DFT results

Pca2₁ Hf$_{0.5}$Zr$_{0.5}$O$_{2}$, uniform switching with polar-spacer interchange, (001) film, ε$_{biax}$ = 0%, one quasirandom Hf$_{16}$Zr$_{16}$O$_{64}$ cell by r²SCAN+rVV10 (remark: not checked against measurements) => ferroelectric switching energy barrier 64.4 meV per formula unit, spontaneous polarization P$_{s}$ (half the switched charge along c) 53.8 μC/cm2
diamond cubic Si (Fd-3m), Sb on Si's site next to interstitial O, charge +1, C1 but nearly Cs symmetry, local vibrational mode: the 2nd highest of 2, mostly of atoms other than the defect's O by RPBE at r²SCAN's lattice => harmonic wavenumber for a supercell of 64 lattice sites with single-k-point sampling 607 cm-1